Computed values

* monoclinic HfO2 (space group P21/c), Ti on Hf's site next to Y on Hf's site, charge 0, spin 1/2, about C1 symmetry, nucleus: Hf with 7 O at 2.01 to 2.28 Å, 2.16 Å from the atom with the most spin: r²SCAN on HSE06 geometries (remark: a lower, rearranged state exists; the isotropic part lacks core polarization) Hf-177 isotropic HFCC -14.3 MHz, ¹⁷⁷Hf dipolar HFC A$_{dip}$ (A∥ = A$_{iso}$ + 2A_dip) 0.56 MHz